Simulation summary

Ge(100)-(2×1), with one I on each dimer atom, etch step (*Ge)2(*GeI)GeI + HI(g) → (*Ge)2GeI2 + *GeHI (HI breaking the Ge-Ge dimer bond), 1.28 nm² cell by r2SCAN+rVV10 (remark: this method missed its lab check on barriers) → activation barrier (from the adsorbed state) 2.39 eV, transition-state energy (relative to the separated reactants) 2.17 eV, reverse barrier 1.03 eV, overall barrier (largest rise from any state to a later one) 2.39 eV
a-InGaZnO (In:Ga:Zn = 1:3:6), O atom (neighbours Ga at 1.83 Å (which has 4 O), Ga at 1.89 Å (4 O), In at 2.25 Å (6 O)), quenched, defect-free, sample ID 5 by HSE06 ΔSCF on r2SCAN geometries (remark: not checked against measurements; a learned potential made the glass) → core-level O 1s binding-energy shift (relative to its element's mean in the defect-free film) 0.38 eV
gas-phase ligand exchange InCl3 + Si(CH3)3(N(CH3)2) → In(N(CH3)2)Cl2 + SiCl(CH3)3 by transition-state theory with Eckart tunneling on ωB97M-V//ωB97X-D3(BJ) (remark: not checked against measurements; the pair may be trapped as a complex) → log10 of the rate constant in cm³ molecule⁻¹ s⁻¹ (100 °C, high-pressure limit) -20.5, log10 of the rate constant in cm³ molecule⁻¹ s⁻¹ (200 °C, high-pressure limit) -19.7, log10 of the rate constant in cm³ molecule⁻¹ s⁻¹ (300 °C, high-pressure limit) -19.1, log10 of the rate constant in cm³ molecule⁻¹ s⁻¹ (400 °C, high-pressure limit) -18.7
GaN(0001)–Al2O3 interface structure, Ga atom (bonded to 4 N at 1.84 to 1.98 Å; 3.1 Å from the defect's centre; 4.2 Å into the GaN from the interface at the N face (000-1) of GaN) at a Ga vacancy (charge -3; 4.2 Å into the GaN from the interface at the N face (000-1) of GaN) in a stack by r2SCAN ΔSCF on HSE06 geometries (remark: atoms' shifts narrowly missed their lab check; one small model of the interface; the glass has partly ordered) → core-level Ga 2p binding-energy shift (relative to the same atom without the defect) -1.42 eV